Computed values

Crystal  Space group  System  Functional  Remark  Net spin moment of the cell [μB]  Largest spin moment on one atom [μB]
CuPt-ordered InP₀.₅As₀.₅  R3m  Pb-for-In substitution (Pb(In)) (next to 1 As and 3 P), 1 in 14  DFT-r2SCAN  doubtful  0.250  0.022